According to r2SCAN+rVV10, Sn7H [P-3m1] has a shear modulus of 23 GPa and a Young's modulus of 56 GPa.